Task: estimate the rMS-RPBEl result for AuAg3Ta8 (P1) (remark: doubtful: it includes the strain energy of another functional's geometry).
Answer: mixing energy relative to Ta2Au and Ta2Ag in the C2/m structure -0.757 meV per atom

Q: What does HSE12s give for Au3AgTa8 (P1) (remark: doubtful: it includes the strain energy of another functional's geometry)?
A: The mixing energy relative to Ta2Au and Ta2Ag in the C2/m structure is -0.619 meV per atom.